{"formula": "Zn₂RhO₄(101) surface", "sg": "Imma", "xc": "DFT-r2SCAN", "work function [eV]": 4.5}